{"formula": "MoSi", "sg": "P4/nmm", "case": "dilute Cd impurity", "xc": "r2SCAN", "ΔH_sol(Cd on Si site) [eV]": 2.54, "E_sol(Cd_Si) at the solubility limit [eV]": 2.54, "change in supercell volume on replacing one silicon atom with cadmium [Å3]": 7.7}